Calculated properties

| crystal | theory | remark | result |
|---|---|---|---|
| *CH3NC(CH)O → *CH3NC(C)O + *H over Ru(10-11) | optB88-vdW//rev-vdW-DF2 | the same calculation in rev-vdW-DF2 missed its lab check | activation barrier relative to the adsorbed reactant 0.68 eV |
| *CH2CHOH → *CH2COH + *H over Rh(111) | r2SCAN+rVV10//rev-vdW-DF2 | the same calculation in rev-vdW-DF2 missed its lab check; the slab's lower magnetic state isn't used | activation barrier relative to the adsorbed reactant 0.40 eV; ETS − E(gas-phase reactant) -1.21 eV |
| *CH3CCH → *CH2CCH + *H over Mo(321) | RPBE//rev-vdW-DF2 | - | activation barrier relative to the adsorbed reactant 0.55 eV; ETS − E(gas-phase reactant) -2.28 eV |